Simulation summary

We ran TASK on r2SCAN geometries on β-Ga2O3 (C2/m) with Ta on 8.33% of the Ga sites (3.2×10²¹ cm⁻³) (periodic array of neutral dopants, site beside 6 O, at the undoped r2SCAN lattice, no spin-orbit coupling) (remark: not checked against measurements; dopant states pin the Fermi level, so the carrier count is an estimate) and found that its mean energy of the second-lowest majority-spin Ta d level in the conduction band (above the valence band edge) is 5.57 eV, its bottom of the second-lowest majority-spin Ta d level in the conduction band (above the valence band edge) is 5.18 eV, its top of the second-lowest majority-spin Ta d level in the conduction band (above the valence band edge) is 6.06 eV, its filling of the second-lowest majority-spin Ta d level in the conduction band is 38 % and its share on Ta of the second-lowest majority-spin Ta d level in the conduction band is 73 %.